DFT results

## amorphous HfO2 bearing 6.7 OH groups per square nanometer, C atom (in CH4AlO; bonded to 3 H and Al) of the adsorbed product of the step O-AlMe2* + H2O → O-AlMe(OH)* + CH4 (earlier: AlMe3 monomer binds at O-H and loses Me as CH4), surface coverage 0.84 nm⁻²
PBEsol ΔSCF on r2SCAN+rVV10 geometries results
remark: its lab check passed, but had no case like this; one small patch, and a learned potential made the glass; the product may have lower forms
core-level C 1s binding energy (from the vacuum level of the adsorbate-free surface, calibrated to one measured line): 288.22 eV

## β-Si3N4(0001) (6.0 NH2/nm², 6.0 NH/nm²), C atom (in C4FeO4; bonded to O and Fe; one of 4 alike) of the adsorbed product of the step Fe(CO)5 → Fe(CO)4* + CO, surface coverage 0.67 nm⁻²
r2SCAN ΔSCF on r2SCAN+rVV10 geometries results
remark: its lab check passed, but had no case like this; the product may have lower forms; less sure, as electrons probably drifted into a level that the hole pulls down
core-level C 1s binding energy (from the vacuum level of the adsorbate-free surface, calibrated to one measured line): 290.78 eV

## dehydrated amorphous SiO2 with strained, exposed Si sites and 1.4 free OH/nm², C atom (bonded to H, 2 C and Hf; one of 10 alike) of intact adsorbed HfCp2Cl2, surface coverage 0.69 nm⁻²
HSE06 ΔSCF on r2SCAN+rVV10 geometries results
remark: its lab check passed, but had no case like this; one small patch, and a learned potential made the glass; the surface is metastable, as it has a lower form
core-level C 1s binding energy (from the vacuum level of the adsorbate-free surface, calibrated to one measured line): 291.21 eV

## pristine β-Ga2O3(010), C atom (bonded to 3 H and N; 2.6 Å above the adsorbate-free surface's top heavy atom; one of 5 alike) of intact adsorbed HfCp(NMe2)3, surface coverage 0.73 nm⁻²
PBEsol ΔSCF on r2SCAN+rVV10 geometries results
remark: its lab check passed, but had no case like this; the surface is metastable, as it has a lower form; partly dissociated, with a bond stretched by over 18%; a bond of the surface opens
core-level C 1s binding energy (from the vacuum level of the adsorbate-free surface, calibrated to one measured line): 291.31 eV

## chlorinated α-Al2O3(0001) (5.1 terminal Cl/nm², 5.1 bridging OH/nm²), C atom (in C4H10AlO; bonded to 3 H and C; 1.4 Å above the adsorbate-free surface's top heavy atom) of the adsorbed product of the step O-H* + AlMe2(OiPr) → O-AlMe(OiPr)* + CH4, surface coverage 0.73 nm⁻²
r2SCAN ΔSCF on r2SCAN+rVV10 geometries results
remark: its lab check passed, but had no case like this; the product may have lower forms
core-level C 1s binding energy (from the vacuum level of the adsorbate-free surface, calibrated to one measured line): 290.82 eV

## bare Cu(100), C atom (in C6H18N3Ti; bonded to 3 H and N; one of 6 alike) of the adsorbed product of the step Ti(NMe2)4 → Ti(NMe2)3* + NMe2*, coverage 0.99 per nm²
r2SCAN ΔSCF on r2SCAN+rVV10 geometries results
remark: its lab check passed, but had no case like this; the product may have lower forms; the hole is probably overscreened in this small cell; a charge-transfer final state, so the main line may lie higher
core-level C 1s binding energy (from the Fermi level, calibrated to one measured line): 286.25 eV

## hydroxylated monoclinic ZrO2(-111) surface (4.5 bridging OH/nm²), C atom (bonded to 4 C) of intact adsorbed tBuCOOH, surface coverage 0.75 nm⁻²
PBEsol ΔSCF on r2SCAN+rVV10 geometries results
remark: its lab check passed, but had no case like this; at best metastable, as a reacted form is lower
core-level C 1s binding energy (from the vacuum level of the adsorbate-free surface, calibrated to one measured line): 290.67 eV